Compound & System & Functional & Remark & Result \\
\hline
amorphous form of InGaZnO$_4$ & Ga atom (bonded to 4 O; 3.99 Å from the defect) at interstitial H (charge -1; as a hydroxyl; nearest metals Zn at 2.4 Å, Ga at 2.5 Å, Ga at 2.5 Å, In at 2.7 Å and Zn at 3.2 Å) & r²SCAN & such values missed their lab check; a learned potential made the glass; metals trap two of the electrons, and in HSE06 such forms are almost never as stable as charge +1; includes a lasting rearrangement of the glass & quadrupole coupling C_Q of ⁷¹Ga 13.3 MHz; field-gradient asymmetry η 0.77 \\
ion-pair production in the gas phase (e + TiF$_4$(C$_2$H$_4$) → C$_2$H$_4$⁺ + TiF$_4$⁻ + e) & - & B2GP-PLYP-D3(BJ)//ωB97X-D3(BJ) & not checked against measurements & thermochemical threshold energy at 0 K 8.81 eV \\
aluminum (100) surface, bare before adsorption, with 6.3 × 10¹⁴ F atoms/cm² adsorbed & surface unit cell of 1.27 nm² & rev-vdW-DF2//r2SCAN+rVV10 & a rebuilt layer, which a real surface needn't reach; r2SCAN+rVV10 missed its lab check on level shifts & work function 5.34 eV; change in work function from the unmodified surface 0.90 eV \\
GaAs(110) (clean surface) & Si atom (in Cl3Si; bonded to 3 Cl, and to As of the surface) of reacted SiCl4 (split into Cl3Si (on As) and Cl (on Ga)), adsorption density 0.74 nm⁻² & PBEsol ΔSCF on r2SCAN+rVV10 geometries & its lab check passed, but had no case like this; other products may be lower & core-level Si 2p3/2 binding energy (from the vacuum level of the adsorbate-free surface, calibrated to one measured line) 107.57 eV \\
cyclopentadienyl (Cp) adlayer on Ni/Si-terminated NiSi(111) & 1.54 nm² surface supercell & r2SCAN+rVV10//rev-vdW-DF2 & not checked against measurements; the surface itself rearranges; lies above a mixture of thinner and denser layers in rev-vdW-DF2 & mean formation energy per adsorbate (3.2 per nm², against CH4(g) and H2(g)) 5.39 eV \\
Al(CH$_3$CH(CH$_2$)CH$_3$)2Cl(ad) → Al(CH$_3$CH(CH$_2$)CH$_3$)2(ad) + Cl(ad) on Al$_3$Ti(110) (Al-terminated) & - & r2SCAN+rVV10//rev-vdW-DF2 & this method puts whole depositions too far uphill & reaction energy (each species adsorbed separately) 0.15 eV \\
aqueous-phase [Cu(C$_2$H$_7$NO)$_2$]+ & linear, singlet, ligand bound by 2 amine N, protonated at alcohol O ×2; ligand, in any protonation state: ethanolamine & ωB97M-V/SMD//B3LYP-D4 with no outer waters & - & lowest Wiberg bond order from Cu to the ligand's amine N 0.26; highest Wiberg bond order from Cu to the ligand's amine N 0.27 \\
bare anatase TiO2(101) & recoil ejection of O from the surface, outward normal impulse on the oxygen atom, bound to the surface via 3 titanium neighbors and recessed 0.64 Å from the highest atom, 1.16 nm² simulation cell at 0 K & r²SCAN & not checked against measurements & frozen-atom removal energy (to take neutral O far away with every atom frozen) 8.82 eV \\
Ca-substituted wurtzite ZnO (25% cation-site substitution) & (0001)-oriented film at +1% biaxial strain, single Zn$_{36}$Ca$_{12}$O$_{48}$ special quasirandom structure & DFT-LDA & the same calculation in r2SCAN+rVV10 missed its lab check & optical permittivity perpendicular to c 4.34; optical permittivity along c 4.35 \\
a-Si:H supercell of composition H$_{12}$Si$_{108}$ (hydrogen atomic fraction 10%) & reaction Si-H + HF → Si-F + H2 of one molecule with one Si-H bond, at one 1.49 Å bond picked for a low transition state, with the attacked Si bonded to H at 1.49, H at 1.49, Si at 2.30 and Si at 2.30 Å, and the leaving H to Si at 1.49 Å, the 1st of 2 such & PBE0-D3(BJ) on r2SCAN+rVV10 geometries & barely checked against measurements; a learned potential made the glass; other bonds change too; some cells of the glass have a lower form; probably about 0.2 eV too low, to judge by coupled cluster on molecules; the highest of 2 saddles & transition-state energy (relative to the free gas and the empty glass) 1.06 eV \\
the reaction CH3C(CH2)NCCHN* → CH3C(CH)NCCHN* + H* on Co/Si-terminated CoSi(100) & - & harmonic transition-state theory on optB88-vdW//rev-vdW-DF2 & the same calculation in rev-vdW-DF2 missed its lab check on barriers & log10 of the forward rate constant in s⁻¹ (200 °C) 7.0; log10 of the forward rate constant in s⁻¹ (300 °C) 8.2; log10 of the forward rate constant in s⁻¹ (400 °C) 9.1; log10 of the backward rate constant in s⁻¹ (300 °C, per site at unit coverages) 11.0 \\
free-standing monolayer h-BN with a four-atom hole (one B and its three neighbours) & periodic sheet model, 68 atoms per supercell & r2SCAN+rVV10 & - & highest filled level relative to the vacuum -6.24 eV; lowest empty level relative to the vacuum -2.05 eV \\